First-principles data

[r2SCAN+U] lithium iron(III) oxide (I-42d): μ_0M of the weak FM component = 0.6 mT
[r2SCAN+U] TiVO3 (R3c): μ_0M of the weak FM component = 4.7 mT
[r2SCAN+U] FePO4 (Cmcm): μ_0M of the weak FM component = 8.9 mT
[r2SCAN+U] AgMoF4 (I41md): μ_0M of the weak FM component = 2.2 mT